Calculated properties

Calculations on a free-standing (011) slab of polar orthorhombic (Pca21) ZrO₂ with 8 cation layers (polar axis c, with 4 H2O taken up on each face and 1 × (H⁺ taken off on the positive face and H⁺ added on the negative face) per 38 Å² cell) with r2SCAN+rVV10 (remark: not checked against measurements) yield a spacing between cation layers 7 and 8 (counted from the polarization's positive face) of 1.723 Å.
Calculations on a free-standing (101) slab of polar orthorhombic (Pca21) Hf₀.₅Zr₀.₅O₂ with 8 cation layers (polar axis c, Hf and Zr in alternate planes, with 1 × (O replaced by N on the positive face and O replaced by F on the negative face) per 37 Å² cell) with r2SCAN+rVV10 (remark: not checked against measurements) yield a spacing between cation layers 7 and 8 (counted from the polarization's positive face) of 1.652 Å.